formula, system, theory, remark, ¹⁷O quadrupole coupling constant (C_Q) [MHz]
reduced-density amorphous InGaZnO4 (ρ = 5.24 g cm⁻³), "O atom (bonded to 3 In and 1 Ga; 3.30 Å from the defect) at an O vacancy (charge 0; the missing O was bonded to 2 Ga and 1 Zn; nearest metals Zn at 1.5 Å, Ga at 1.5 Å, Ga at 2.6 Å, In at 3.3 Å and In at 3.8 Å)", LAK on r2SCAN geometries, such values missed their lab check; a learned potential made the glass; includes a lasting rearrangement of the glass, 1.11